r²SCAN gives cubic copper(I) nitride (+2.4% biaxial strain in the (110) plane) an energy relative to the unstrained structure of 7.995 meV per atom and a mean in-plane stress σ_∥ (positive = tensile) of 3.848 GPa. rigid-ion Morse (force field) gives O6SiTi2 (C2, No. 5) a V/N of 16.6 Å³ per atom.